- Co2Ga4Zr3 (space group P-6), Mn-on-Co substitution (next to 3 Ga and 6 Zr), 1 in 6: GGA-PBEsol substitution energy E_sub 0.7 eV
- SrHfO3 (space group Cmcm), In substituting for Sr (4-fold site), 1 in 8: GGA-PBEsol substitution energy E_sub 5.2 eV
- Ba4P2S (space group I41/amd), Se-on-P substitution, 1 in 8: MS-B86bl (remark: doubtful: it includes the strain energy of another functional's geometry) substitution energy E_sub -1.1 eV
- delta′-NbN (space group P63/mmc), Ba substituting for Nb, 1 in 24: mBEEF (remark: doubtful: it includes the strain energy of another functional's geometry) substitution energy E_sub 5.9 eV
- Al5As2InSb4 (space group P3m1), Sn-on-Sb substitution (site 3 of 4), 1 in 12: r2SCAN+SOC (remark: doubtful: it includes the strain energy of another functional's geometry) substitution energy E_sub 1.2 eV
- Fe3Hf2Pt (space group P63/mmc), Ni-on-Fe substitution, 1 in 18: MACE-MPA-0 (machine-learned potential) substitution energy E_sub -0.1 eV
- Al6CuPt (space group P4/mmm), In-on-Al substitution (site 1 of 3), 1 in 24: MACE-MPA-0 (machine-learned potential) substitution energy E_sub 0.7 eV
- Br4F2Rb2Ta (space group C2/m), Cl-on-Br substitution (site 2 of 2), 1 in 16: PET-OMAD-S (machine-learned potential) substitution energy E_sub -0.4 eV
- O4RhScZn (space group Imma), Ru-on-Rh substitution, 1 in 4: HSE06 hybrid DFT (remark: doubtful: it includes the strain energy of another functional's geometry) substitution energy E_sub 0.2 eV
- Ni9SbSn2 (space group P4/mmm), Au-on-Ni substitution (site 4 of 4), 1 in 36: r2SCAN+rVV10 (remark: doubtful: it includes the strain energy of another functional's geometry) substitution energy E_sub 0.9 eV
- NbIr3 (space group Pm-3m), W substituting for Nb, 1 in 8: GGA-PBEsol substitution energy E_sub 1.2 eV
- Cr3Mn2V3 (space group Pmmm), Sn-on-Cr substitution (next to 2 Cr and 6 V), 1 in 12: SOGGA (remark: doubtful: it includes the strain energy of another functional's geometry) substitution energy E_sub 1.3 eV
- PtRh2S4 (space group I41/amd), Bi substituting for S, 1 in 16: r2SCAN+SOC (remark: doubtful: it includes the strain energy of another functional's geometry) substitution energy E_sub 1.3 eV
- Zr3Co4Ge4 (space group C2/m), Zn substituting for Co, 1 in 12: DFT-LDA (remark: doubtful: it includes the strain energy of another functional's geometry) substitution energy E_sub 0.4 eV
- C4Hf2SiTi (space group P3m1), Sc-on-Ti substitution, 1 in 4: DFT-LDA (remark: doubtful: it includes the strain energy of another functional's geometry) substitution energy E_sub 1.2 eV
- rutile GeO2 (space group P42/mnm), Pt substituting for Ge, 1 in 8: PET-OMat-S (machine-learned potential) substitution energy E_sub 3.5 eV
- PtN2 (platinum pernitride) (space group Pa-3), Lu-on-Pt substitution, 1 in 8: HSE06 hybrid DFT (remark: doubtful: it includes the strain energy of another functional's geometry) substitution energy E_sub -1.1 eV
- Au13In3 (space group P-6m2), Cd substituting for In (site 1 of 2), 1 in 6: MS-PBEl (remark: doubtful: it includes the strain energy of another functional's geometry) substitution energy E_sub 0.0 eV
- SrAgO2 (space group C2/m), Pt substituting for Ag (10-fold site), 1 in 6: BLYP (remark: doubtful: it includes the strain energy of another functional's geometry) substitution energy E_sub -0.8 eV
- tetragonal CuO2Sr, Ir-on-Sr substitution, 1 in 8: GGA-PBEsol substitution energy E_sub 7.0 eV
- Al3As6In4Sb (space group Cm), Zn-on-In substitution (site 1 of 4), 1 in 12: GGA-PBEsol substitution energy E_sub 0.4 eV
- C3HfNb2W (space group R3m), Mo-on-Nb substitution (3-fold site), 1 in 14: GGA-PBEsol substitution energy E_sub 0.3 eV
- W5Si3 (pentatungsten trisilicide) (space group C2/c), Ag-on-W substitution (15-fold site), 1 in 20: GGA-PBEsol substitution energy E_sub 1.8 eV
- IrNiY2 (space group Fm-3m), Zr-on-Y substitution, 1 in 16: GGA-PBEsol substitution energy E_sub -0.1 eV
- AlIn2Zr (space group I4/mmm), Si-on-Al substitution, 1 in 9: GGA-PBEsol substitution energy E_sub -0.1 eV
- Zn3Zr (space group Pm-3m), Ta-on-Zr substitution, 1 in 8: GGA-PBEsol substitution energy E_sub 0.8 eV
- ZrSi2 (space group C2/c), In substituting for Si (next to 4 Si and 4 Zr), 1 in 20: GGA-PBEsol substitution energy E_sub 0.8 eV
- L10 VIr (space group P4/mmm), Nb substituting for Ir, 1 in 16: GGA-PBEsol substitution energy E_sub 1.1 eV
- GeSiN2O (space group Pc), C substituting for N (site 1 of 4), 1 in 16: PET-OMat-S (machine-learned potential) substitution energy E_sub 3.1 eV
- ordered AlAs0.125Sb0.875 (space group P3m1), Sn-on-Sb substitution (site 2 of 7), 1 in 21: HSE06 hybrid DFT (remark: doubtful: it includes the strain energy of another functional's geometry) substitution energy E_sub 1.5 eV
- Mo3ReS6Se2 (space group Imm2), V substituting for Mo (next to 6 S), 1 in 6: HSE06+D3(BJ) (remark: doubtful: it includes the strain energy of another functional's geometry) substitution energy E_sub -1.6 eV
- Hf5Te4 (space group I4/m), Ca-on-Hf substitution (13-fold site), 1 in 15: optB88-vdW (remark: doubtful: it includes the strain energy of another functional's geometry) substitution energy E_sub -0.5 eV